First-principles data

| compound | system | theory | remark | result |
|---|---|---|---|---|
| 4H-SiC(000-1), with one F on each top C atom | etch step F(g) → F (on its neighbour Si), with the surface's C-Si parted (the first reaction of F• near the C-Si back bond of (*Si)3CF), 0.98 nm² cell | r2SCAN+rVV10 | on the hexagonally stacked one of this polytype's two terraces | new Si–F bond length in the product 1.59 Å |
| amorphous SiO2 surface with an OH density of 4.1 nm⁻² | etch step (*O)2Si(OH)2 + HF(g) + H2O(g) → (*O)SiF(OH)2 + *OH + H2O(g) (HF breaking the Si-O back bond, with H2O as the proton's relay), Si site, starting Si-O bonds (Å): 1.60, 1.63, 1.64, 1.64, cell 1.45 nm² | r2SCAN+rVV10 | one patch of a glass that a learned potential made; one site of one small amorphous model; the surface is metastable, as it has a lower form | new Si–F bond length in the product 1.60 Å; new O–H bond length in the product 0.96 Å |
| dimerized Si(100)-(2×1) with one terminal Si-H bond per dimer atom | etch step (*Si)2(*SiH)Si• + CH2F2(g) → (*Si)2(*SiH)SiF + CH2F(g) (the dangling bond taking F from CH2F2), periodic slab with a lateral area of 1.18 nm² | r2SCAN+rVV10 | - | new Si-F bond length in the product 1.62 Å |